Q: What does r²SCAN give for an In atom (bonded to 6 O; 3.90 Å from the defect) at an O vacancy (charge +2; the missing O was bonded to 3 Ga; nearest metals Ga at 2.2 Å, Ga at 2.5 Å, Ga at 2.6 Å, Ga at 2.8 Å and Ga at 3.1 Å) in amorphous In-Ga oxide (In:Ga = 2:1) (remark: such values missed their lab check, which had only other elements; a learned potential made the glass; the structure isn't a minimum in HSE06; the sign means little, as η is near 1)?
A: The C_Q(¹¹⁵In) is -185 MHz and the quadrupolar asymmetry is 0.95.

Task: estimate the transition-state theory with Eckart tunneling on PBE0-D3(BJ)//ωB97X-D3(BJ) result for the gas-phase conversion of Pt(CH₃)₂(CO)₂ to Pt(SiH₃)(CH₃)(CO)₂ via silylation by Si₂H₆ with release of SiH₃CH₃ (remark: not checked against measurements; a far lower saddle may exist).
Answer: decadic logarithm of the reaction rate constant in cm³ per molecule per second at 100 °C in the high-pressure limit -28.3, decadic logarithm of the reaction rate constant in cm³ per molecule per second at 200 °C in the high-pressure limit -25.5, decadic logarithm of the reaction rate constant in cm³ per molecule per second at 300 °C in the high-pressure limit -23.7 and decadic logarithm of the reaction rate constant in cm³ per molecule per second at 400 °C in the high-pressure limit -22.4

Task: estimate the LAK on r2SCAN geometries result for an O atom (bonded to 2 Ga and 1 Zn; 3.62 Å from the defect) at an O vacancy (charge 0; the missing O was bonded to 3 Ga; nearest metals Ga at 1.6 Å, Ga at 1.7 Å, Ga at 2.4 Å, Zn at 3.0 Å and Zn at 3.4 Å) in amorphous Ga-Zn oxide (Ga:Zn = 1:1) (remark: such values missed their lab check; a learned potential made the glass).
Answer: ¹⁷O quadrupolar coupling constant C_Q -3.04 MHz

Task: estimate the HSE06-D3(BJ)//r2SCAN+rVV10 result for the reaction O-H* + NiCp2 → O-Ni(C5H5)* + CpH (first ligand exchange) on hydroxylated monoclinic HfO2(-111), with 2.3 terminal OH and 2.3 bridging OH per nm² (1.31 nm² cell) (remark: not checked against measurements; a structure isn't fully relaxed).
Answer: reaction energy from separated reactants to separated products 0.17 eV and desorption energy E_des (gaseous product) 0.66 eV